First-principles data

Ta2VNb3C6 (#12), +2.25% biaxial strain parallel to (100)
functional: DFT-PBEsol
atomic volume: 11.1 Å^3/atom